{"formula": "monoclinic TaNb3V2C6", "sg": "No. 12", "case": "uniaxial strain ε = +0.8% along [010]", "xc": "DFT-PBEsol", "unit-cell parameter a [Å]": 10.15, "lattice constant b [Å]": 3.108, "unit cell dimension c [Å]": 8.694, "D_calc [g/cm3]": 8.473, "average nearest-neighbor distance ⟨dNN⟩ [Å]": 2.137, "shortest Nb–neighbor distance in the first coordination shell [Å]": 2.173}
{"formula": "HfGeO4", "sg": "Cmmm", "xc": "DFT (LDA)", "unit-cell parameter a [Å]": 6.454, "lattice constant b [Å]": 6.576, "unit cell dimension c [Å]": 3.023, "D_calc [g/cm3]": 8.157, "average nearest-neighbor distance ⟨dNN⟩ [Å]": 1.922}